Calculated properties

Q: What does DFT (r2SCAN) give for Sc2Mn3Si (P6_3/mmc, no. 194)?
A: The maximum local magnetic moment is 3.20 μB, the μ_0M_s is 0.34 T, the absolute value of the spin polarization at EF is 8 % and the magnetic energy difference ΔE = E_other − EFM (lowest-energy other order) is -71 meV per magnetic atom.